DFT results

gas-phase reaction Ge(OMe)4 + H2O → Ge(OH)(OMe)3 + MeOH; ωB97M-V//PBE0-D3(BJ) (remark: not checked against measurements; the barrier from the reactants' complex may be much higher); activation enthalpy at 298 K (one step, from separated reactants): 50.9 kJ/mol; Gibbs energy of activation at 298 K and 1 bar (one step, from separated reactants): 100 kJ/mol; Gibbs energy of activation at 500 K and 1 bar (one step, from separated reactants): 132 kJ/mol; Gibbs energy of activation at 700 K and 1 bar (one step, from separated reactants): 163 kJ/mol
homogeneous gas-phase protolytic reaction between MoCl4 and HI producing MoCl3I and HCl; PBE0-D3(BJ)//ωB97X-D3(BJ) (remark: the same calculation in ωB97M-V missed its lab check on activation energies); activation enthalpy at 298 K (from separated reactants, triplet path): 46.8 kJ/mol